Calculated properties

Crystal & Symmetry & System & Method & Calculated band gap E$_g$ [eV] & experimental value \\
\hline
cubic diamond (C) & - & biaxially strained by -0.5% in the (001) plane & SCC-DFTB (tight binding) & 6.91 & unstrained C (diamond, Fd-3m): band gap 5.4 eV (298 K) \\
Cu4OS & P-43m & - & HSE06 & 2.40 & - \\
HfO$_4$Zr & P4/mmm, tetragonal & - & AM05 & 3.27 & - \\
CGeSiSn & Cm, monoclinic & uniaxial strain ∥ [001]: +0.5% & PBE & 0.00 & - \\